DFT results

Calculations on Mn at the (10-11)[1-210] symmetric tilt grain boundary in hcp Ru (segregant areal density 1.52 nm^-2) with RPBE (remark: the same calculation in r2SCAN missed its lab check) yield a min. E_seg, E(most stable segregation site) − E(most stable site in bulk Ru) of -0.25 eV.